Computed values

La2ZnIrO6 [P21/c] was studied in r2SCAN, where its formation energy equals -2.48 eV/atom. NaTi2N3 [P-3m1, #164] was studied in r2SCAN, where its formation energy equals -1.50 eV/atom. BiScS3 [P2_1/m, #11] was studied in r2SCAN+D4, where its formation energy equals -1.28 eV/atom. Within r2SCAN, LuCu4Al8 [I4/mmm, #139] is found to have a formation energy of -0.32 eV/atom. Li2ZnSiTe4 [I-4, #82] was studied in r2SCAN+rVV10, where its formation energy equals -0.61 eV/atom. Within r2SCAN+rVV10, NaZn2InTe4 [I-42m, #121] is found to have a formation energy of -0.57 eV/atom. Within r2SCAN, TeSO5 [P-1, #2] is found to have a formation energy of -1.21 eV/atom. Within r2SCAN, EuLu2O4 [Pnma, #62] is found to have a formation energy of -3.62 eV/atom. Li2VOF4 [Cmcm, #63] was studied in r2SCAN+U, where its formation energy equals -3.01 eV/atom. Within r2SCAN+U, NaNi(SO4)F [C2/c, #15] is found to have a formation energy of -1.92 eV/atom. Within r2SCAN, CaZnTeS [P3m1, #156] is found to have a formation energy of -1.35 eV/atom. Within r2SCAN+rVV10, RbAu3Se2 [P-3m1, #164] is found to have a formation energy of -0.44 eV/atom.